Within PBEsol, Ag substituting for Zn in BaZnSn2 (C2/c) (1 in 8) is found to have a density of states N(E) averaged over approximately E_F ± 0.4 eV of 0.316 states/eV per atom.

Within PBEsol+D3, AuGa(100) surface (#62) (12.1 Å film) is found to have a work function φ of 4.53 eV.

Sr2CoPtO6(100) surface (#87) (7.9 Å film) was studied in HSE06, where its highest spin moment of any atom equals 2.522 μ_B.

Neutral tin on the germanium site (Sn_Ge) (site 2 of 6) in Sn2Ge3 (#8) (30-atom cell) was studied in r²SCAN, where its mean radial displacement of the defect's first coordination shell (positive outward) equals 0.127 Å and its largest atomic shift in the host crystal equals 0.131 Å.